DFT results

Within rev-vdW-DF2, the band of the bend of OH bonded to Ru and Si (one mode per cell) at the reacting site before the step O-Ru(C5H5)* + H2O + H2O → O-Ru(OH)* + CpH + H2O (earlier: RuCp2 binds at O-H and loses Cp as CpH) on hydroxylated (101) face of α-cristobalite SiO2 with 4.9 OH nm⁻² present as single silanols (supercell cross-section 1.6 nm²) (remark: such values missed their lab check in r2SCAN+rVV10) is found to have a vibrational frequency in the harmonic approximation of 956 cm^-1.